Crystal & Symmetry & Case & Method & Result & observed \\
\hline
monoclinic ZrTiTe$_{4}$ & P2/m & - & r²SCAN+D4 & V/N 30 Å3/atom & - \\
rhombohedral Li$_{2}$MnTeSe & R3m & - & DFT (r2SCAN) & E$_{form}$ -1.1 eV/atom & - \\
rhombohedral Rb$_{2}$Pt$_{3}$Au$_{2}$ & R$\bar{3}$m & - & DFT (r2SCAN) & magnetic moment per atom 0.0 Bohr magnetons per atom & - \\
ZnAl2S4 & Pc & - & hybrid DFT (HSE06) & theoretical band gap E$_{g}$ 4.5 eV & ZnAl2S4 (spinel, Fd-3m): band gap = 3.42 eV \\
tetragonal CaIr$_{3}$Sn$_{4}$ & P4/mmm & spin polarization neglected & DFT (r2SCAN) & V/N 22 Å3/atom & - \\
FeO2 & P42/mnm & - & r²SCAN+U & E$_{form}$ -1.3 eV/atom & - \\
tetragonal GdBe$_{2}$Si$_{2}$ & I4/mmm & - & DFT (r2SCAN) & magnetic moment per atom 0.0 Bohr magnetons per atom & - \\
triclinic H$_{3}$IO$_{2}$ & P$\bar{1}$ & - & r²SCAN+D4 & V/N 14 Å3/atom & - \\